We ran r2SCAN on a pair made of an O interstitial defect and P substituting for Si in 4H-silicon carbide (#186) (4H polytype, charge -1, Cs symmetry, local vibrational mode: the 3rd highest of 5, in a phonon gap) (remark: its lab check passed, but had no case like this) and found that its change in harmonic vibrational frequency when carbon-13 replaces one carbon-12 atom 1.88 Å from the defect's phosphorus is -14.1 cm-1.
We ran r2SCAN on a pair made of the O self-interstitial and a H interstitial defect in hafnia (#29) (charge -3, C1 symmetry, local vibrational mode: the 3rd highest of 4) and found that its harmonic ¹⁶O → ¹⁸O isotope shift for the defect O atom is -1.9 cm-1.